Simulation summary

Within Stillinger-Weber (force field), Zn2SeTe (space group No. 115) is found to have a wavenumber of the lowest-lying optical phonon at the Brillouin zone centre (negative if imaginary) of 107.7 cm-1.
Cu2CoMnO4 (space group I-4m2) (+1% biaxial strain in the (001) plane) was studied in PBE, where its maximum spin magnetic moment on a single atom equals 3.463 μ_B.
Co3GeSnS2 (space group No. 166) (spins alternating (0001) planes) was studied in PBEsol, where its volume per atom equals 14.0 A^3/atom.
Within PBEsol, GeZrO4 (space group Cmmm) (-1% uniaxial strain along [010]) is found to have a static relative permittivity of 23.5.
Zn2Hg3Pb3Se8 (space group No. 35) was studied in PBEsol, where its directionally averaged hole effective mass (harmonic mean) equals 0.591 m₀.
Within GFN1-xTB (tight binding), W4SSe7 (space group No. 8) (+3% uniaxial strain along [100], other dimensions held) is found to have a strain-induced change in total energy of 3.279 meV per atom and an axial stress under uniaxial loading (tensile positive) of 1.692 GPa.
Within PBEsol, Al2Ti4CN (space group No. 164) is found to have a volume per atom of 13.2 A^3/atom.
Within PBEsol, Fe4CoNi3 (space group I4/mmm) (+3% uniaxial strain along [001]) is found to have an avg. transverse strain ε_T of -1.204 %.
Within r2SCAN, Ge3S4Se2 (space group No. 164) (remark: doubtful: it includes the strain energy of another functional's geometry) is found to have a ΔH_f of -0.21 eV/atom.
Si3C2Ge (space group No. 8) was studied in r2SCAN, where its shortest Si nearest-neighbour distance equals 1.877 Å and its largest Si–ligand distance in the first coordination shell equals 1.983 Å.
Zn3SnSe4 (space group No. 123) (on the lattice of SnZn3S4) was studied in PBE, where its nearest-neighbor distance averaged over all atoms equals 2.552 Å and its mean distance between the selenium site and the 6 closest atoms equals 2.658 Å.
Within PBEsol, SnMn3 (space group No. 194) (+0.8% biaxial strain in the (0001) plane) is found to have a relative change in the (0001) interplanar spacing of -0.445 %.
Within PBE, Ge3Si3N8 (space group No. 5) (+0.75% biaxial strain in the (010) plane) is found to have a strain-induced change in total energy of 0.969 meV per atom and a mean in-plane stress σ_∥ (positive = tensile) of 2.279 GPa.
Ru3PbO8 (space group No. 12) was studied in PBE, where its average DOS within approximately ±0.4 eV of the Fermi level equals 0.595 states/eV per atom.
Within optB88-vdW, MoTi2NbS8 (space group No. 187) (+0.8% uniaxial strain along [11-20]) is found to have an average DOS within approximately ±0.4 eV of the Fermi level of 0.385 states/eV per atom.
Cu3BeO4 (space group No. 8) was studied in PBE, where its ΔH_f equals -0.96 eV/atom.